Compound; System; Functional; Remark; Result
a free-standing (010) film of 10 cation layers cut from β (C2/m) Ga2O3; indexed on a 12.2 × 3.0 × 5.8 Å cell, with 2 NH3 taken up on each face per 69 Å² cell; r2SCAN+rVV10; not checked against measurements; "mean effective coordination number CN_eff for cation plane 1 from the top surface and its counterpart from the bottom surface 4.1; mean effective coordination number CN_eff for cation plane 2 from the top surface and its counterpart from the bottom surface 4.6; mean effective coordination number CN_eff for cation plane 3 from the top surface and its counterpart from the bottom surface 4.8; mean effective coordination number CN_eff for cation plane 4 from the top surface and its counterpart from the bottom surface 4.9; mean effective coordination number CN_eff for cation plane 5 from the top surface and its counterpart from the bottom surface 4.9"
amorphous phase of In-Ga-Zn-O with 1:3:6 cation stoichiometry; "H atom (neighbours Zn at 1.64 Å (which has 3 O), Zn at 1.68 Å (3 O); nearest O at 2.85 and 2.92 Å) at an O vacancy holding two H (charge +1; as two H on metals; the missing O was bonded to 4 Zn; nearest metals Zn at 1.8 Å, Zn at 2.1 Å, Zn at 2.5 Å, Zn at 2.8 Å and Ga at 3.4 Å)"; DFT (r2SCAN); "a learned potential made the glass; the structure isn't a minimum in HSE06; this form is never the stable one in HSE06"; "isotropic hyperfine coupling a_iso(¹H) 4.4 MHz; smallest-magnitude principal value of the ¹H hyperfine tensor 3.3 MHz; ¹H HFCC (intermediate-magnitude principal component) 3.7 MHz; ¹H hyperfine coupling tensor principal component (largest in magnitude) 6.1 MHz"
the Σ7 (321)[-111] symmetric tilt grain boundary in rock-salt TiN; -; DFT (r2SCAN); not checked against measurements; ideal work of separation 2.92 J m-2
homogeneous gas-phase protolytic reaction between Ni(CH₂CHCH₂)₂ and CH₃OH producing Ni(CH₂CHCH₂)(CH₃O) and CH₃CHCH₂; -; ωB97M-V//ωB97X-D3(BJ); -; "Eckart tunnelling correction κ for the highest-energy TS at 100 °C 1; Eckart tunnelling correction κ for the highest-energy TS at 200 °C 1; Eckart tunnelling correction κ for the highest-energy TS at 300 °C 1; Eckart tunnelling correction κ for the highest-energy TS at 400 °C 1"
2D heterojunction of monolayer GaSe and polar α-In₂Se₃-structured monolayer Ga₂Se₃; commensurate 1×1 on 1×1 cell with the polar layer strained, its dipole moment away from GaSe, contact on its octahedrally coordinated side; rev-vdW-DF2; not checked against measurements; "E_VBM − E_vac (top side) -5.825 eV; E_CBM w.r.t. the vacuum above the top surface -5.019 eV"
indium gallium oxide (amorphous, 1 In per 5 Ga); "O atom (bonded to 3 Ga; 3.00 Å from the defect) at interstitial H (charge +1; as a hydroxyl; nearest metals Ga at 2.4 Å, Ga at 2.5 Å, In at 2.7 Å, Ga at 2.8 Å and Ga at 3.0 Å)"; DFT (r2SCAN); "such values missed their lab check; a learned potential made the glass"; "¹⁷O quadrupolar coupling constant C_Q 5.37 MHz; electric-field-gradient (EFG) asymmetry η 0.36"
surface ring cyclo[C(CH₂CH₃)(SiCl)CHCHCHCH] on Si-terminated IrSi(011) (in the setting with b < a < c); -; rev-vdW-DF2; -; "shortest Si-Ir distance (adsorbate Si, surface Ir) 2.35 Å; shortest C-Si distance (adsorbate C, surface Si) 1.92 Å; shortest C-Ir distance (adsorbate C, surface Ir) 2.42 Å; length of the longest C-C bond within the adsorbed species 1.59 Å; length of the C–Si bond in the adsorbed state 1.95 Å; length of the Si–Cl bond in the adsorbed state 2.16 Å"
α-cristobalite SiO2(101) with 4.9 single silanols per nm²; "band of the C-O stretch of CO bonded to Mo (the lower in wavenumber of 2 such; 4 modes per cell) at the reacting site after the step Mo(CO)6 → Mo(CO)5* + CO, 1.6 nm² cell"; DFT (PBEsol); "not checked against measurements; the product may have lower forms; rough, from few k-points"; sum of the two in-plane components of the infrared intensity per cell 4700 km/mol